Formula, Symmetry, Case, Method, Result
AuAgGe4P4, "P2/c, monoclinic", -, HSE06, computed band gap 0.0 eV
CaTi4O8, "R-3m, rhombohedral", "neutral titanium-site vacancy (site 1 of 2), 26-atom supercell, elemental reference states", GGA-PBEsol, formation energy 7.4 eV
MnAuCuAl, "F-43m, cubic", -, SOGGA, net magnetic moment 0.9 μB per atom
HfSn2S4Se2, "C2/m, monoclinic", "sheet, layer number N = 1", BEEF-vdW, computed band gap 0.5 eV